First-principles data

crystal  space group  case  functional  remark  result  lab value
Au₇AgCuSn₃  No. 44  -  DFT-r2SCAN  -  mass per unit volume 14.28 g/cm^3; average nearest-neighbor distance 2.918 Å; cell length a 4.203 Å; cell length b 4.236 Å; lattice constant c 24.90 Å; mean first-shell distance at the Au site 3.110 Å  -
ordered FrNa₀.₅Li₀.₅Se  No. 115  +3% [100] uniaxial strain, lateral dimensions fixed  DFT-HSE06  -  average nearest-neighbor distance 3.131 Å; shortest bond length from Na to its first coordination sphere 2.851 Å; maximum first-shell Na–neighbour separation r_max 2.901 Å  -
NiAg₈  No. 139  -  WC  doubtful: it includes the strain energy of another functional's geometry  formation energy per atom 0.1 eV per atom  -
ZrRuFeSi  No. 216  -  DFT-HSE06  -  calculated E_g 1.7 eV  -
Ti₂SiMoC₄  No. 156  -  MACE-MPA-0 (machine-learned potential)  -  VRH shear modulus G 55.54 GPa; E_VRH 148.5 GPa; elastic stiffness constant C11 243.3 GPa; elastic stiffness constant C12 130.1 GPa; elastic stiffness constant C13 91.94 GPa; elastic stiffness constant C33 253.2 GPa  -
IrAgCu2Al4  P3m1  +1.6% uniaxial strain along [0001]  MACE-MPA-0 (machine-learned potential)  -  strain energy 2.078 meV per atom; uniaxial stress (+ tensile, − compressive) 2.632 GPa  -
hcp argon  -  P = 2 GPa  MS1  -  electron effective mass 0.53 m_0  Ar (solid, Fm-3m) at ambient pressure: electron mass 0.45 m_e (from Wannier series of CH3I impurity, impurity exciton spectra)
Rh₂Ir₄In₇Sn  No. 6  -  DFT-HSE06  -  density of states within about 0.4 eV of the Fermi energy 0.416 states/eV per atom  -
SnSi₄C  No. 156  ε_biax = -1% in the (0001) plane  r2SCAN+rVV10  -  cell length a 3.370 Å; lattice constant c 21.71 Å; mass per unit volume 3.781 g/cm^3; average nearest-neighbor distance 2.173 Å; shortest bond length from Sn to its first coordination sphere 2.332 Å; maximum first-shell Sn–neighbour separation r_max 2.654 Å  -
Ba2CdSe2F2  P-4m2  +3.6% shear strain between [100] and [001]  TASK  -  threshold energy for strong absorption (10 per micrometer) 4.286 eV; reflectivity R(λ = 589 nm) 11.88 %; real part of the complex refractive index at 589 nm 2.052; extinction coefficient at 589 nm 0.000; real part of the complex refractive index at 193 nm 2.071; extinction coefficient at 193 nm 0.961  -
ordered SrAuAs₀.₅Sb₀.₅  No. 187  -  DFT-r2SCAN  doubtful: it includes the strain energy of another functional's geometry  formation energy per atom -1.0 eV per atom  -
ordered HfSi₁.₂₅Ge₀.₇₅  No. 8  -  DFT-HSE06  -  average volume per atom 17 Å³/atom  -